Simulation summary

crystal	space group	case	theory	remark	result
polar orthorhombic (Pca21) Hf0.5Zr0.5O2 with Ca on 9.38% of the cation sites and compensating vacancies on 4.69% of the O sites	-	zero stress, single Zr15Hf14Ca3O61 SQS cell, homogeneous polarization switching with polar and spacer layers interchanged	r2SCAN meta-GGA	not checked against measurements; a more distorted form of the stress-free polar phase is lower; includes an atom's hop to another site	ΔE(reversed − initial), same dopant site occupancy -3.3 meV per formula unit; spontaneous polarisation along c, taken as half the switched charge 36.2 μC/cm²
amorphous Si3N4 with 4.3 NH2 and 4.3 NH per 100 Å² of surface	-	reaction N-H* + HfCl4 → N-HfCl3* + HCl at a full inhibitor layer of butanal (bound by butanal → C4H8O*; 0.9 per nm²), 1.16 nm² surface unit cell, gas-phase pressure of 10 Pa	transition-state theory on optB88-vdW//r²SCAN+rVV10	not checked against measurements; its edge-sharing tetrahedra may be unusually reactive; one patch of a glass that a learned potential made; the slab has a lower form; with estimated vibrations	Arrhenius activation energy for desorption of the gaseous product at 250 °C 0.40 eV; lg(k_des/s⁻¹) for gaseous product desorption, T = 250 °C 12.0
WZ GaN(0001) between (0001)-oriented ruthenium plates with no voltage across them	-	8 cation planes thick, hcp Ru strained to fit the film, abrupt single-domain model	r²SCAN+rVV10	this method missed its lab check; includes any change in the interface's bonding	ΔΦ_B for electrons (P away from electrode − P toward electrode) -0.56 eV; electron barrier for polarization away from the electrode minus that for polarization toward it, with the difference scaled to a thick film -0.54 eV; λ_eff of the electrode/film interface -0.018 angstrom
O vacancy in the near-interface region of amorphous HfO2 on a single MoS2 layer	-	at a depth of 1.1 Å in amorphous HfO2 from interface 1	HSE06+D3(BJ)	one site in one model; one charge is only metastable; the defect moves or rebonds away from this site; a lower structure may be missing; this method missed its lab check	(+2/0) charge transition level above the VBM of monolayer MoS2 3.26 eV
scandium trialuminide (Al3Sc)	Pm-3m	Ga_Al at the (111) APB, displacement vector 1/2[1-10]	RPBE on rescaled r²SCAN geometries (VASP)	not checked against measurements	E_seg at the site nearest the fault plane, negative for binding -0.006 eV; segregation energy at the lowest-energy site near the fault (negative = bound) -0.028 eV
wet-etch reaction in which aqueous HF2⁻ cleaves the Si-N bond of SiH3-NHSiH3 (a molecular model of polysilazane or H-rich nitride)	-	3 added explicit waters, c(etchant) = 1 mol/L, along the associative path	ωB97M-V/SMD//B3LYP-D4	this method missed its lab check; ωB97M-V's Si-N barriers are far below those from measured etch rates	gas-phase electronic term ΔE‡_gas of the Gibbs energy of activation at 25 °C -33.0 kJ mol⁻¹; implicit solvation term in ΔG‡ (25 °C) 29.2 kJ mol⁻¹; ZPE correction to the activation free energy at 25 °C 3.0 kJ mol⁻¹; thermal correction to ΔH‡ at 25 °C (ZPE not included) 3.0 kJ mol⁻¹; −TΔS contribution to ΔG‡ at 25 °C 42.5 kJ mol⁻¹
a-In-Zn-O (cation ratio In:Zn = 1:3)	-	In atom (bonded to 5 O; 3.69 Å from the defect) (the lower in shift of 2 such) at an O vacancy holding one H (charge -1; as H on metal; the missing O was bonded to 1 In and 3 Zn; nearest metals Zn at 1.5 Å, Zn at 1.7 Å, Zn at 1.8 Å, Zn at 2.6 Å and Zn at 2.9 Å)	r2SCAN meta-GGA	not checked against measurements; a learned potential made the glass; metals trap two of the electrons, and in HSE06 such forms are almost never as stable as charge +1; without the cell's charged background, about 0.2 eV higher per unit of positive charge; with the core hole its sign may differ	In 1s binding energy shift in the initial-state approximation, relative to the In mean in the pristine film -0.32 eV; initial-state In 1s core-level binding energy shift relative to the same atom in the defect-free structure 0.11 eV
the reaction Ta(CH3)3Cl2* + Al(CH3)3* → Al(CH3)3Cl* + Ta(CH3)3Cl* on Al-terminated Al3Ta(110)	-	-	harmonic transition-state theory on rev-vdW-DF2	this method missed its lab check on barriers; an adsorbed state has a lower form, perhaps behind a barrier; DFT didn't follow the whole path	log10 of the forward rate constant in s⁻¹ at 200 °C, per site at unit coverages 7.8; log10 of the forward rate constant in s⁻¹ at 300 °C, per site at unit coverages 8.4; log10 of the forward rate constant in s⁻¹ at 400 °C, per site at unit coverages 8.8